Simulation summary

Q: What does PBEsol give for RuIr (space group R-3m)?
A: The unit-cell parameter a is 2.683 Å, the cell length c is 13.17 Å, the D_calc is 17.80 g/cm³, the average distance from each atom to its closest neighbor is 2.683 Å and the minimum distance between any two atoms is 2.683 Å.

Q: What does PBE give for a Zr_{Nb} center in HfNbW2C3 (space group R3m, rhombohedral) (1 in 4)?
A: The unit-cell parameter a is 3.154 Å, the cell length c is 30.41 Å, the mean dopant–neighbour distance over the 3 closest atoms is 2.273 Å and the lattice volume change on a per-atom basis is 1.064 %.

Task: estimate the r2SCAN+D3(BJ) result for a Si_{In} center (next to 1 In and 3 Se) in ordered InTe0.5Se0.5 (space group P6_3mc, hexagonal) (1 in 16).
Answer: unit-cell parameter a 4.174 Å, cell length c 17.29 Å, mean dopant–neighbour distance over the 4 closest atoms 2.429 Å and lattice volume change on a per-atom basis -1.327 %

Task: estimate the PBE result for a C_{N} center in wurtzite indium nitride (5.56% C).
Answer: unit-cell parameter a 3.583 Å, cell length c 5.817 Å, mean dopant–neighbour distance over the 4 closest atoms 2.190 Å and lattice volume change on a per-atom basis 0.474 %

Q: What does PBE give for a Cl_{S} center in orthorhombic iron disulfide (1 in 16)?
A: The unit-cell parameter a is 4.491 Å, the b-axis length is 5.436 Å, the cell length c is 3.394 Å, the mean dopant–neighbour distance over the 4 closest atoms is 2.375 Å and the lattice volume change on a per-atom basis is 1.813 %.

Task: estimate the PBE result for ordered Cd0.4Zn0.6S (space group Cm, monoclinic).
Answer: unit-cell parameter a 6.874 Å, b-axis length 3.969 Å and cell length c 16.54 Å

Task: estimate the PBEsol result for ordered Hf0.5Ti0.5N (space group P-6m2, hexagonal).
Answer: unit-cell parameter a 3.028 Å and cell length c 5.221 Å

Task: estimate the r2SCAN result for a F_{O} center (3-fold site) in gamma-HMnO2 (1 in 16).
Answer: unit-cell parameter a 5.335 Å, b-axis length 5.261 Å, cell length c 5.367 Å, ⟨dNN⟩ at the dopant site 1.646 Å and lattice volume change on a per-atom basis 1.781 %

Q: What does PBEsol give for an Al_{Ge} center (site 2 of 3) in ordered Ge0.375Si0.625 (space group R3m, rhombohedral) (1 in 12)?
A: The unit-cell parameter a is 3.896 Å, the cell length c is 38.42 Å, the mean dopant–neighbour distance over the 4 closest atoms is 2.428 Å and the lattice volume change on a per-atom basis is 0.444 %.

Task: estimate the r2SCAN result for a Ge_{As} center (next to 1 Ga and 3 In) in ordered In0.5Ga0.5P0.25As0.75 (space group R3m, rhombohedral) (8.33% Ge).
Answer: unit-cell parameter a 4.115 Å, cell length c 40.80 Å, mean dopant–neighbour distance over the 4 closest atoms 2.536 Å and lattice volume change on a per-atom basis -0.051 %

Q: What does PBE give for an As_{Ge} center in PbGe (space group F-43m, cubic) (1 in 16)?
A: The unit-cell parameter a is 6.455 Å, the mean dopant–neighbour distance over the 4 closest atoms is 2.841 Å and the lattice volume change on a per-atom basis is 0.731 %.

Q: What does PBEsol give for Li2RuSb2 (space group Cmcm)?
A: The unit-cell parameter a is 6.035 Å, the b-axis length is 13.91 Å and the cell length c is 4.980 Å.